Simulation summary

alpha-quartz SiO<sub>2</sub> by r2SCAN => largest coupling of a longitudinal thickness vibration 0.9 %, largest longitudinal piezoelectric strain coefficient 2.4 pC/N, largest longitudinal piezoelectric stress coefficient 0.17 C/m², largest transverse coefficient e31,f of a clamped film 0.19 C/m², largest longitudinal piezoelectric voltage coefficient 59.4 mV m/N, largest harvesting figure e31,f²/ε 0.9 GPa